Computed values

r2SCAN meta-GGA predicts that the 119Sn Mössbauer spectrum of tetragonal Sn3AuPd4Sr2 (P-4m2) has a ⟨δ⟩ relative to CaSnO3 or SnO2 of 1.87 mm/s. r2SCAN meta-GGA gives ZnHf(SO4)3 (R3c) a V/N of 14.6 A^3/atom. r2SCAN meta-GGA predicts that monoclinic Pt5Te4 (P21/c) (remark: metallic, and in good metals electrons carry most of the heat) has a ratio of bulk modulus to shear modulus of 3.04, a longitudinal wave velocity of 3.77 km/s, a v_t of 1.80 km/s, a v_m of 2.03 km/s, a Debye temperature θ_D of 216 K and a κ_L,min of 0.53 W/m-K. r2SCAN meta-GGA gives monoclinic Ti2CrAl2CuS8 (Cm) a net magnetization of 0.00 μ_B/atom. r²SCAN+rVV10 gives triclinic PaAuI6 (P-1) a mean atoms-in-molecules (AIM) basin volume for Au of 27.9 Å3, a mean atoms-in-molecules (AIM) basin volume for Pa of 20.7 Å3 and a mean atoms-in-molecules (AIM) basin volume for I of 46.4 Å3. r2SCAN meta-GGA predicts that tetragonal Ga2CuPdSr (P4/nmm) has an interband part of Im ε(ω) at a photon energy of 0.5 eV of 57, an interband part of Im ε(ω) at a photon energy of 0.75 eV of 54, an interband part of Im ε(ω) at a photon energy of 1 eV of 39, an interband part of Im ε(ω) at a photon energy of 1.25 eV of 30, an interband part of Im ε(ω) at a photon energy of 1.5 eV of 25 and an interband part of Im ε(ω) at a photon energy of 2 eV of 12. r2SCAN meta-GGA predicts that tetragonal GaMg2Ba (P4/nmm) has a partial DOS of Ba 5d states at E_F per eV and Ba atom of 0.72, a partial DOS of Ga 4s states at E_F per eV and Ga atom of 0.017 and a partial DOS of Ga 4p states at E_F per eV and Ga atom of 1.09. r²SCAN+U gives cubic MoFe3Sr4O12 (Im-3m) an occupation n_3d per Fe atom of 5.6, a normalized first moment of the occupied Fe 3d projected density of states about the VBM of -5.93 eV, an occupation n_4d per Mo atom of 3.3, a normalized first moment of the occupied Mo 4d projected density of states about the VBM of -5.58 eV, an occupation n_2p per O atom of 5.1 and a normalized first moment of the occupied O 2p projected density of states about the VBM of -2.91 eV. r2SCAN meta-GGA predicts that tetragonal AgFeLa2N (P4/mmm) has an occupation n_4d per Ag atom of 9.7, an Ag 4d-band center vs. E_F (occupied states) of -5.24 eV, an occupation n_2p per N atom of 4.1 and a N 2p-band center vs. E_F (occupied states) of -4.25 eV. r²SCAN shifted to the HSE06 gap predicts that tetragonal Pa2BiTlO8 (I-4) has an index of refraction at 589 nm for light polarized perpendicular to the c-axis of 2.50 and a n (E ∥ c, λ = 589 nm) of 2.45. r2SCAN meta-GGA gives LaPt3Ga4 (P4/mmm) a Drude plasma frequency of 5.69 eV, a v_F,rms of 6.93 ×10⁵ m/s, a product of resistivity and mean free path of 11.0 ×10⁻¹⁶ Ω m², a smallest principal plasma frequency of 4.16 eV, a plasma frequency along the direction where it is highest of 6.32 eV and a figure of merit ρλ along the optimal transport axis of 9.06 ×10⁻¹⁶ Ω m². r²SCAN+rVV10 predicts that monoclinic Ba6SbSe2I3 (C2/m) has an average Bader charge of Ba of 1.29 e, an average Bader charge of Sb of -1.92 e, an average Bader charge of Se of -1.54 e and an average Bader charge of I of -0.92 e. r²SCAN+rVV10 gives Ba3In4Bi2 (C2/m) a reflectance at a wavelength of 450 nm of 52 %, a reflectance at a wavelength of 550 nm of 51 %, a reflectance at a wavelength of 633 nm of 50 % and a reflectance at a wavelength of 650 nm of 50 %. r2SCAN meta-GGA gives orthorhombic cesium tellurate (Pnma) a hole effective mass along the a axis of 8.4 m_0, a m_h* along b of 23 m_0 and a hole effective mass along the c axis of 41 m_0. r²SCAN shifted to the HSE06 gap gives AgRhMo2O8 (P-3m1) a direct absorption onset at α = 1 μm⁻¹ of 3.42 eV, a calculated excess of the optical onset over the energy gap of 0.14 eV, a direct absorption onset at α = 10 μm⁻¹ of 3.43 eV, a 589 nm absorption coefficient due to k-conserving transitions of 0.00 per μm and a η_max of an ideal 0.5 μm thick solar cell (direct transitions only) of 1.5 %. r2SCAN meta-GGA predicts that orthorhombic YbLa3O4Se3 (Amm2) has an electron density-of-states effective mass of 16 m_0, an effective DOS N_c (T = 300 K) of 1.5e+21 cm^-3, an energy separation to the next conduction band of the same spin of 1.85 eV, a hole effective mass of 1.2 m_0, a hole density-of-states effective mass of 5.5 m_0 and a VB effective density of states at room temperature of 3.2e+20 cm^-3. r²SCAN+rVV10 predicts that BaCa5As4 (C2/m) has a b-axis electron effective mass of 0.70 m_0, an effective electron mass at 12° to the [10−1] direction of 0.78 m_0 and an effective electron mass at 32° to the [101] direction of 1.1 m_0. r2SCAN meta-GGA predicts that orthorhombic GaPdTb (Pnma) has an interband part of Im ε(ω) at a photon energy of 3 eV of 9.1 and an interband part of Im ε(ω) at a photon energy of 5 eV of 8.4. r²SCAN+rVV10 gives BaUCuAs3 (Cmcm) a U-site μ_spin magnitude (incl. SOC) of 0.31 Bohr magnetons. r²SCAN+U predicts that monoclinic MgMnO5P (Cc) has a Néel temperature of 30 K, a T_MFA of 63 K, a Curie-Weiss temperature θ_CW of 55 K, a spin wave (SW) bandwidth W_SW of 16 meV, a fastest spin-wave speed of 1.0 km/s and a magnon velocity (minimum) of 0.33 km/s. r²SCAN+rVV10 gives Tl3Sm3NpS8 (R-3m) a conduction-band effective mass of 4.10 m_0. HSE06 hybrid DFT predicts that triclinic PuCsH2Br8 (P-1) has a calculated direct gap E_g^dir of 1.54 eV. r²SCAN+rVV10 gives triclinic C11H12N4O8Zn2 (P-1) a formation energy of -0.58 eV atom⁻¹. r2SCAN meta-GGA gives trigonal Al2V4CN (P-3m1) an interband part of Im ε(ω) at a photon energy of 3 eV of 16 and an interband part of Im ε(ω) at a photon energy of 5 eV of 12.